Mg3PbPd4 in No. 229 / r2SCAN / density ρ 8.74 g/cm³ / formation energy ΔEcp relative to the most competing phases 24 meV/atom / crystal binding energy relative to isolated atoms 3.63 eV/atom / N(EF) 0.34 per eV per atom
CaHLaN2 in No. 186 / PBEsol / density ρ 4.95 g/cm³
CRh3Zr in No. 221 / PBE / density ρ 9.75 g/cm³ / formation energy ΔEcp relative to the most competing phases 231 meV/atom / crystal binding energy relative to isolated atoms 6.57 eV/atom / N(EF) 1.24 per eV per atom
BaGe3Pt in No. 107 / r2SCAN / density ρ 8.44 g/cm³ / formation energy ΔEcp relative to the most competing phases -63 meV/atom / crystal binding energy relative to isolated atoms 4.55 eV/atom / N(EF) 0.31 per eV per atom
LuPaO4 in P4/mmm / r2SCAN / density ρ 10.38 g/cm³ / formation energy ΔEcp relative to the most competing phases -126 meV/atom / crystal binding energy relative to isolated atoms 7.66 eV/atom
H2InY2 in No. 139 / r2SCAN / density ρ 5.59 g/cm³ / crystal binding energy relative to isolated atoms 3.83 eV/atom / N(EF) 0.246 per eV per atom
Cs3LiNa2Sb2 in No. 194 / r2SCAN / density ρ 3.47 g/cm³ / formation energy ΔEcp relative to the most competing phases 27 meV/atom / crystal binding energy relative to isolated atoms 1.93 eV/atom
IrLiSb in No. 129 / r2SCAN / density ρ 9.65 g/cm³ / formation energy ΔEcp relative to the most competing phases -1 meV/atom / crystal binding energy relative to isolated atoms 4.21 eV/atom / N(EF) 0.46 per eV per atom
C2N2S3Zr in No. 2 / r²SCAN+rVV10 / density ρ 2.35 g/cm³ / formation energy ΔEcp relative to the most competing phases 346 meV/atom / crystal binding energy relative to isolated atoms 5.41 eV/atom
SrNiGe3 in I4mm / r2SCAN / density ρ 6.37 g/cm³ / formation energy ΔEcp relative to the most competing phases -14 meV/atom / crystal binding energy relative to isolated atoms 4.08 eV/atom / N(EF) 0.34 per eV per atom
Ba2O6SrTe in No. 12 / r2SCAN / density ρ 6.12 g/cm³ / formation energy ΔEcp relative to the most competing phases -45 meV/atom / crystal binding energy relative to isolated atoms 5.08 eV/atom
Ba2K2S4Te in No. 12 / r2SCAN / density ρ 3.53 g/cm³ / formation energy ΔEcp relative to the most competing phases 129 meV/atom / crystal binding energy relative to isolated atoms 3.70 eV/atom
LuIrSi in Pnma / r2SCAN / density ρ 12.87 g/cm³ / formation energy ΔEcp relative to the most competing phases -86 meV/atom / crystal binding energy relative to isolated atoms 6.56 eV/atom / N(EF) 0.28 per eV per atom
Ca3SnSe4 in P4/mmm / r²SCAN+rVV10 / density ρ 4.40 g/cm³ / formation energy ΔEcp relative to the most competing phases 21 meV/atom / crystal binding energy relative to isolated atoms 4.47 eV/atom
HgMo2Ti2 in No. 139 / LDA / density ρ 10.11 g/cm³ / N(EF) 0.79 per eV per atom
AgK3O2 in No. 72 / r2SCAN / density ρ 3.50 g/cm³ / crystal binding energy relative to isolated atoms 2.90 eV/atom [lab value: AgK3O2 (P212121): density 3.45 g/cm³ (single crystal)]
CaNbPt in F-43m / r2SCAN / density ρ 7.82 g/cm³ / formation energy ΔEcp relative to the most competing phases 684 meV/atom / crystal binding energy relative to isolated atoms 4.76 eV/atom / N(EF) 0.74 per eV per atom
AgNaNb2O6 in No. 146 / r2SCAN / density ρ 5.64 g/cm³ / formation energy ΔEcp relative to the most competing phases 9 meV/atom / crystal binding energy relative to isolated atoms 5.79 eV/atom
B2SSc2 in No. 166 / r2SCAN / density ρ 3.70 g/cm³ / formation energy ΔEcp relative to the most competing phases 70 meV/atom / N(EF) 0.28 per eV per atom
O4PtSi in No. 63 / PBE / density ρ 7.07 g/cm³ / formation energy ΔEcp relative to the most competing phases 250 meV/atom / crystal binding energy relative to isolated atoms 5.15 eV/atom / N(EF) 0.06 per eV per atom
Br5Ca2GeSb in No. 156 / r²SCAN+rVV10 / density ρ 3.84 g/cm³ / crystal binding energy relative to isolated atoms 3.67 eV/atom
O4SZn in No. 82 / r2SCAN / density ρ 2.99 g/cm³ / formation energy ΔEcp relative to the most competing phases 15 meV/atom / crystal binding energy relative to isolated atoms 4.18 eV/atom [lab value: O4SZn (Pnma): cohesive energy 2389 kJ/mol (standard enthalpy of atomisation at 298 K); O4SZn (zinkosite, Pnma): density 3.883 g/cm³ (298 K)]
PPt3Si5 in No. 44 / r2SCAN / density ρ 8.65 g/cm³ / formation energy ΔEcp relative to the most competing phases 189 meV/atom / crystal binding energy relative to isolated atoms 5.20 eV/atom / N(EF) 0.28 per eV per atom
KBaVO4 in Pnma / r2SCAN / density ρ 4.07 g/cm³ / formation energy ΔEcp relative to the most competing phases -27 meV/atom / crystal binding energy relative to isolated atoms 5.58 eV/atom
Rb2Ga12Se13 in P-6 / r²SCAN+rVV10 / density ρ 4.21 g/cm³ / formation energy ΔEcp relative to the most competing phases 32 meV/atom / crystal binding energy relative to isolated atoms 3.47 eV/atom
BrOSc in No. 63 / r²SCAN+D4 / density ρ 3.64 g/cm³ / formation energy ΔEcp relative to the most competing phases 7 meV/atom
BCa3N4 in No. 123 / PBEsol / density ρ 2.80 g/cm³ / N(EF) 0.25 per eV per atom
O4ScW in No. 65 / r²SCAN+U / density ρ 6.93 g/cm³ / formation energy ΔEcp relative to the most competing phases -14 meV/atom
BiLaO8Sb2 in No. 5 / r²SCAN+rVV10 / density ρ 7.66 g/cm³ / formation energy ΔEcp relative to the most competing phases 6 meV/atom / crystal binding energy relative to isolated atoms 5.04 eV/atom
Ba3FeN3 in No. 176 / r²SCAN+rVV10 / density ρ 5.50 g/cm³ / formation energy ΔEcp relative to the most competing phases -59 meV/atom / crystal binding energy relative to isolated atoms 4.51 eV/atom
Be4NiTi in No. 187 / r2SCAN / density ρ 3.99 g/cm³ / formation energy ΔEcp relative to the most competing phases 37 meV/atom / crystal binding energy relative to isolated atoms 4.40 eV/atom / N(EF) 0.37 per eV per atom
AsMnTc in No. 189 / r2SCAN / density ρ 8.53 g/cm³ / crystal binding energy relative to isolated atoms 4.42 eV/atom / N(EF) 0.52 per eV per atom